Simulation summary

rev-vdW-DF2 predicts that an adlayer of Cp on Mo(111) (1.55 nm² cell) (remark: not checked against measurements) has a mean formation energy per adsorbate (5.2 per nm², against CH4(g) and H2(g)) of 4.93 eV.
harmonic transition-state theory on optB88-vdW//rev-vdW-DF2 predicts that H loss from cyclo[CH$_2$CH$_2$CH$_2$CHCH]* to the surface, giving cyclo[CH$_2$CH$_2$CHCHCH]* + H*, on Al/Rh-terminated RhAl(110) (remark: the same calculation in rev-vdW-DF2 missed its lab check on barriers) has a log10 of the forward rate constant in s⁻¹ (200 °C) of 4.8, a log10 of the forward rate constant in s⁻¹ (300 °C) of 6.3, a log10 of the forward rate constant in s⁻¹ (400 °C) of 7.4, a log10 of the backward rate constant in s⁻¹ (300 °C, per site at unit coverages) of 6.8 and a log10 of the reaction probability per collision from the gas (300 °C) of -1.7.